Calculated properties

rev-vdW-DF2 gives an ordered monolayer of the silanetriol C6H3F5O3Si (O-H* + R-Si(OH)3 → O-Si(OH)2R* + H2O, R = pentafluorophenyl) on 4H-SiC(0001) surface with 1 ML OH (one per outermost Si atom) (3.05 molecules/nm², 1 per cell) (remark: on the hexagonally stacked one of this polytype's two terraces; the silanes aren't cross-linked) an average number of bonds to the surface of 1 per molecule and a Si(molecule)–O(surface) bond length of 1.63 Å.

r2SCAN+rVV10//rev-vdW-DF2 gives the bond-breaking step (CH3)3CNH2* → CH3C(CH2)(CH3)NH2* + hydrogen adatom on molybdenum (110) with a preadsorbed CH2CHCH2 density of 2.7 nm⁻² (periodic surface cell of 1.12 square nanometres) (remark: the same calculation in rev-vdW-DF2 missed its lab check on clean surfaces' barriers; any barrier to entering the layer is left out) a TS energy vs. gas-phase reactant of -0.39 eV.

HISS gives O at an interstitial site in amorphous Ga-Zn oxide (Ga:Zn = 2:1 at. ratio) (at a site where it rests at charge 0 as a peroxide ion, with O bonded to Ga at 1.90 Å, and O bonded to Zn at 2.05 Å, Zn at 2.08 Å, Ga at 2.19 Å, Fermi level at the conduction band minimum, against ½O2) (remark: a learned potential made the glass; not checked against measurements, and a related check on crystals missed; one site in one model) a formation energy in charge state 0 of 0.88 eV.

HSE06 predicts that a normal, non-defective Si-O bond near the interface of HfO2/SiO2 on silicon(110) (1.0 Å into the amorphous SiO2 from interface 1, the upper (110) face of Si against SiO2, total charge 0, reaction: among the atoms of Si-O + H2, a step that breaks H-H and forms O-H and Si-H) (remark: one path at one site in one model; a more direct path may be much lower; may include a change elsewhere in the stack; not checked against measurements) has an Ea,rev of 0.45 eV.

RPBE on rescaled r2SCAN geometries predicts that a free-standing 1.22 nm diameter [0001] nanowire of Cu2Al3 in P-3m1 (40 atoms per repeat, as Al24Cu16, 300 K, current along the wire) (remark: not checked against measurements) has a ballistic conductance Gb of 7.10 G₀, a specific ballistic conductance Gb/A of 0.455 ×10¹⁵ S/m², a ballistic G/A as a fraction of the bulk value of 0.741 and a ratio of electrical conductivity to that of the bulk for a common constant relaxation time of 0.351.

r2SCAN predicts that the 36 Ga atoms in amorphous multicomponent oxide with In, Ga and Zn cations in a mole ratio of 2:3:1 (defect-free quenched configuration #6) (remark: such values missed their lab check; a learned potential made the glass) has a mean abs(C_Q) of Ga-71 over all sites of 17.4 MHz, a magnitude of the ⁷¹Ga quadrupole coupling constant C_Q averaged over the 23 atoms with 4 O nearest neighbors of 18.5 MHz and a magnitude of the ⁷¹Ga quadrupole coupling constant C_Q averaged over the 13 atoms with 5 O nearest neighbors of 15.5 MHz.

PBEsol ΔSCF on r2SCAN geometries predicts that a Hf atom (bonded to 8 O at 2.01 to 2.36 Å; bonded to the added O; 3.1 Å into the monoclinic HfO2(010) from the electrode's outer plane) at interstitial O (1.3 Å outside the electrode's outer plane) in a stack of metal-insulator-metal stack (monoclinic HfO2(010), W(110) electrodes, O excess of 5.6 atoms/nm²) (remark: atoms' shifts narrowly missed their lab check; one small model of the interface; a final state screened by an electron from the metal, up to 1 eV under the poorly screened one; the oxide's binding energies are probably too high) has a Hf 4f BE shift vs. HfF4(g) (solid from EF, gas from E_vac) of -8.35 eV.

HSE06 ΔSCF gives a Si atom (bonded to 1 F at 1.60 Å, 1 O at 1.65 Å, 1 Si at 2.32 Å and 1 Ge at 2.33 Å; bonded to the added F; 0.8 Å into the Si0.5Ge0.5 from the Si0.5Ge0.5/SiO2 interface at the channel's upper face) at a Si dangling bond (backed by one Ge, one O and one Si) with added F (charge 0; 0.2 Å into the Si0.5Ge0.5 from the Si0.5Ge0.5/SiO2 interface at the channel's upper face) in a stack of HfO2/SiO2 on strained Si0.5Ge0.5(001) with the in-plane lattice constant of Si (remark: atoms' shifts narrowly missed their lab check; one small model of the interface; the alloy is an ordered stand-in; the frozen core made Si's shifts 12% too large in test molecules) a Si 2p binding energy shift with respect to the same atom without the defect of 0.93 eV.

PBE0-D3(BJ) on r2SCAN+rVV10 geometries gives the reaction Zn-O + H2 → Zn-H + H-O of one molecule with one Zn-O bond in amorphous phase of Zn2SiO4 (one Zn–O bond (3.36 Å, chosen for a low saddle-point energy), Zn under attack 3-fold coordinated by O, leaving O shared by 1 Si and 2 Zn at 65°, 113° and 139° to the bond) (remark: a learned potential made the glass; reducing the cations instead may be far more favourable; the attacked bond doesn't fully break; a higher saddle may lie on the way) a computed Γ-point band gap of the cell at the transition state of 4.89 eV.

r2SCAN on r2SCAN+rVV10 geometries predicts that reacted atomic N (turned into NH (with H from the slab, on N)) on Si3N4(0001) (β phase, NH2: 6.0 nm⁻², NH: 6.0 nm⁻²) (coverage = 0.67/nm2) (remark: other products may be lower) has a ΔE_vac relative to the adsorbate-free surface of 0.17 eV.

r2SCAN predicts that a freestanding NW (wire axis ∥ [10-10], D = 0.47 nm) of trigonal Ni2Al3 in P-3m1 (Al5Ni4 per period, 9 atoms in total) (remark: partly reconstructed from the ideal cut; magnetic here, unlike the bulk, perhaps spuriously; functionals differ widely on its moments; its moments gain little, and may vanish with more k-points) has a DOS at EF of 0.438 states/(eV atom).

r2SCAN ΔSCF on r2SCAN+rVV10 geometries predicts that an N atom (in C6H16N2Ti; bonded to 2 C and Ti; one of 2 alike) of the adsorbed product of the step O-H* + O-Ti(NEtMe)3* → (O)2Ti(NEtMe)2* + HNEtMe (earlier: Ti(NEtMe)4 binds at O-H and loses NEtMe as HNEtMe) on hydroxylated anatase TiO2(001), with 4.7 terminal OH per nm² (coverage 0.78 per nm²) (remark: its lab check passed, but had no case like this; the real surface's full reconstruction is left out; the product may have lower forms) has a BE(N 1s) relative to E_vac of the surface prior to adsorption (single-line experimental calibration) of 403.09 eV.

r2SCAN gives an O atom (bonded to 2 Ga and 1 Zn; 2.65 Å from the defect) at an O vacancy holding one H (charge -1; as H on metal; the missing O was bonded to 1 In, 2 Ga and 1 Zn; nearest metals Ga at 1.7 Å, Zn at 2.1 Å, In at 2.3 Å, Ga at 2.6 Å and Ga at 3.4 Å) in amorphous In-Ga-Zn oxide (In:Ga:Zn = 1:4:1) (remark: not checked against measurements; a learned potential made the glass; metals trap two of the electrons, and in HSE06 such forms are almost never as stable as charge +1; includes a lasting rearrangement of the glass; without the cell's charged background, about 0.2 eV higher per unit of positive charge; with the core hole its sign may differ) an O 1s binding energy shift in the initial-state approximation, relative to the O mean in the pristine film of -0.39 eV and a change in the atom's initial-state O 1s binding energy on introducing the defect of 0.00 eV.

r2SCAN predicts that Hf on Al's site next to a vacancy of Al in α-Al2O3 in R-3c (charge -2) (remark: such values missed their lab check) has an O 1s binding energy shift relative to defect-free bulk in the initial-state approximation (single atom 4.3 Å from the defect centre) of -1.89 eV, an initial-state O 1s BE shift vs. pristine bulk (one atom at 4.5 Å from the defect center, lower-valued of 2 distinct environments there) of -1.89 eV and an initial-state chemical shift of the oxygen 1s binding energy, referenced to the perfect lattice, for the atom with the higher value of 2 distinct kinds lying 4.5 Å from the centre of the defect of -0.24 eV.

r2SCAN with half a core hole predicts that an O atom (neighbours Zn at 1.92 Å (which has 4 O), Zn at 2.06 Å (4 O), In at 2.13 Å (5 O), In at 2.37 Å (6 O); 2.03 Å from the defect) at an O vacancy (charge +2; the missing O was bonded to 1 In and 3 Zn; nearest metals Zn at 2.2 Å, In at 2.2 Å, Zn at 2.3 Å, Zn at 2.3 Å and In at 2.8 Å) in amorphous multicomponent oxide with In, Ga and Zn cations in a mole ratio of 5:1:3 (remark: such values missed their lab check; a learned potential made the glass) has an O K-edge absorption onset shift relative to the same atom without the defect of 0.43 eV and a defect-induced shift of the same atom's O K-edge absorption centroid of 0.35 eV.

HSE06 predicts that a Mg dopant on an In site in cubic ordered In0.25Al0.75As in P-43m (ordered alloy) has a shortest Mg–As bond length, q = -1 of 2.56 Å and an off-center displacement of Mg (charge state -1) of 0.00 Å.

G0W0@ωB97X-D3(BJ)//ωB97X-D3(BJ) predicts that gaseous BFCl (name: chlorofluoroboron) (remark: not checked against measurements) has an ionisation energy of occupied level 1, counted from the highest, degenerate levels grouped of 9.7 eV, an ionisation energy of occupied level 2, counted from the highest, degenerate levels grouped of 13.1 eV, an ionisation energy of occupied level 3, counted from the highest, degenerate levels grouped of 13.2 eV, an ionisation energy of occupied level 4, counted from the highest, degenerate levels grouped of 13.3 eV, an ionisation energy of occupied level 5, counted from the highest, degenerate levels grouped of 15.8 eV and an ionisation energy of occupied level 6, counted from the highest, degenerate levels grouped of 16.4 eV.

r2SCAN+rVV10 gives a short-circuited capacitor of tetragonal P4mm PbZr0.5Ti0.5O3(001) with TiN(001) electrodes (17 cation planes thick, ending in PbO, ordered alloy, rock-salt TiN strained to fit the film, abrupt single-domain model) (remark: not checked against measurements) an electrode ε2 (lower principal value, matched to film, tensile +) of -5.5 % and a maximum in-plane principal strain applied to the electrode to match the film (positive for tension) of -5.5 %.

ωB97X-D3(BJ) predicts that the protolytic elimination of CH4 from Sn(CH3)3(OH) + H2O to form Sn(CH3)2(OH)2 in the gas phase has a Sn-O distance (new bond, first product) of 1.97 Å, a Mayer's bond order for the new tin-oxygen bond in the first-listed product of 0.94, a first product's Hirshfeld charge on tin of 0.66 e, a length of the new hydrogen–carbon bond in the second reaction product of 1.10 Å and a Mayer bond order (MBO) of the newly formed H–C bond in the second product of 1.00.

RPBE on r2SCAN geometries gives a Sb dopant on a Ta site in trigonal tantalum heminitride (Ta2N) in P-31m (remark: not checked against measurements) a heat of solution of antimony (references: bulk Sb and bulk Ta) of 4.25 eV.

HISS gives a Ge dangling bond (backed by three Ge) near the interface of GeO2 on Ge(001) (1.5 Å into the Ge from interface 2, total charge 0, reaction: Ge• + NH3 → Ge-NH2 + H) (remark: one path at one site in one model; the bonds that change differ from those named; the released atom ends up bonded, not free; an end point may not be fully relaxed; may include a change elsewhere in the stack; not checked against measurements) a forward activation energy of 1.36 eV, an Ea,rev of 1.33 eV and a reaction energy (negative = exothermic) of 0.03 eV.

CCSD(T)//ωB97X-D3(BJ) gives the gas-phase ion-pair formation e⁻ + MoCl3(NCMe) → MoCl2(NCMe)⁺ (rearranged) + Cl⁻ + e⁻ (NCMe: acetonitrile) (remark: not checked against measurements) a thermochemical onset at 0 K of 7.00 eV.

HSE06 gives O at an interstitial site in amorphous Ga-Zn oxide (Ga:Zn = 5:1 at. ratio) (site mean) (remark: a learned potential made the glass; not checked against measurements; it may sooner change its charge at most sites; a lower hop is often missed) a lowest single-hop barrier (charge 0, the O-O bond passes to another pair of O) of 1.40 eV.

HSE06 gives In on C's site in Si2CN4 in Aea2 (with the pure elements as reservoirs) (remark: not checked against measurements) an energy of defect formation with the Fermi level at the gap centre of 4.19 eV, an equilibrium charge state for a mid-gap Fermi level of -1 e, a formation energy in the +2 charge state with the Fermi level at the valence band maximum of 2.97 eV, a formation energy in the +1 charge state with the Fermi level at the valence band maximum of 3.91 eV, a formation energy in the 0 charge state with the Fermi level at the valence band maximum of 5.46 eV and a formation energy in the -1 charge state with the Fermi level at the valence band maximum of 7.08 eV.

harmonic transition-state theory on RPBE//rev-vdW-DF2 gives the reaction Si3H8* + Cl* → SiH3SiH2SiH2* + HCl* on Si-terminated PtSi(011) (axes b < a < c) precovered with 6.3 Cl per nm² (periodic surface cell of 1.58 square nanometres) (remark: the layer rearranges into a higher form than its reference, and a lower one may exist) a log10 of the forward rate constant in s⁻¹ at 200 °C, per site at unit coverages of -16.2, a log10 of the forward rate constant in s⁻¹ at 300 °C, per site at unit coverages of -11.4 and a log10 of the forward rate constant in s⁻¹ at 400 °C, per site at unit coverages of -8.0.

r2SCAN gives an O atom (bonded to 2 Ga and 2 Zn; to 2 Ga and 1 Zn without the defect; 2.37 Å from the defect) at an O vacancy (charge +2; the missing O was bonded to 2 Ga and 1 Zn; nearest metals Zn at 1.6 Å, Ga at 2.2 Å, Ga at 2.6 Å, Zn at 3.2 Å and Ga at 3.3 Å) in amorphous Ga-Zn oxide (Ga:Zn = 1:1) (remark: such values missed their lab check; a learned potential made the glass; includes a lasting rearrangement of the glass) a ¹⁷O C_Q of 3.49 MHz and an asymmetry parameter η of the electric field gradient tensor of 0.73.

HSE06 on r2SCAN geometries gives a Zn atom (bonded to 4 O; 2.34 Å from the defect) at interstitial H (charge -1; as a hydroxyl; nearest metals In at 2.3 Å, Zn at 2.3 Å, Zn at 2.6 Å, In at 2.7 Å and In at 2.8 Å) in amorphous multicomponent oxide with In, Ga and Zn cations in a mole ratio of 3:1:1 (remark: such values missed their lab check; a learned potential made the glass; it may ionize in a larger cell; metals trap two of the electrons, and in HSE06 such forms are almost never as stable as charge +1) a ⁶⁷Zn quadrupole coupling constant (C_Q) of -15.6 MHz.

optB88-vdW on rev-vdW-DF2 geometries predicts that an ordered monolayer of the thiol C6H5F9S (R-SH → RS* + H*, R = 1H,1H,2H,2H-perfluorohexyl, H* on a surface anion) on clean (-111) surface of monoclinic ZrO2 (3.38 molecules/nm², 3 per cell) (remark: this kind of calculation missed its lab check; such changes were mostly too negative; protons moved, so the layer isn't quite the equation's product) has a surface-dipole contribution to the work function change on coating (vacuum-level step, no band bending) of 0.16 eV.

ωB97M-V//ωB97X-D3(BJ) predicts that the gas-phase dissociation Co(MeCp)(chd)⁺ → Co(MeCp) + chd⁺ (chd: 1,3-cyclohexadiene) (remark: not checked against measurements; the double hybrid and the other functionals disagree) has a dissociation energy at 0 K of 4.11 eV.

HSE06 on r2SCAN geometries gives an H atom (neighbours In at 1.90 Å (which has 5 O), In at 1.96 Å (4 O); nearest O at 2.46 and 2.52 Å) at interstitial H (charge -1; as H on metal; nearest metals In at 1.9 Å, In at 2.0 Å, In at 2.9 Å, In at 3.3 Å and In at 3.4 Å) in In2O3 (amorphous) (remark: such values missed their lab check, which had only other elements; a learned potential made the glass; the structure isn't a minimum in HSE06; usually not the lowest form at this charge) a nuclear quadrupole coupling constant C_Q of ²H of 0.039 MHz and an asymmetry parameter η of the electric field gradient tensor of 0.59.

RPBE on r2SCAN geometries gives a Rh dopant on a Si site in cubic ruthenium monosilicide (RuSi) in Pm-3m (element-rich limits at μi = μi(pure element) or where a vacancy formation energy reaches zero, other compounds neglected) (remark: not checked against measurements) a defect formation energy of dissolved Rh, Ru-rich chemical potentials, bulk Rh reference of 1.49 eV and a defect formation energy of dissolved Rh, Si-rich chemical potentials, bulk Rh reference of 1.96 eV.

PBEsol predicts that the band of the Hf-O stretch of O bonded to Hf and three Mg (mixed with the Mg-O stretch of O bonded to Hf and three Mg; one mode per cell) at the reacting site after the step O-H* + Hf(NMe2)4 → O-Hf(NMe2)3* + HNMe2 on hydroxylated MgO(111), with 13.1 bridging OH per nm² (0.9 nm² cell) (remark: not checked against measurements; the product may have lower forms) has an IR intensity per cell from the dynamic dipole normal to the surface of 120 km/mol.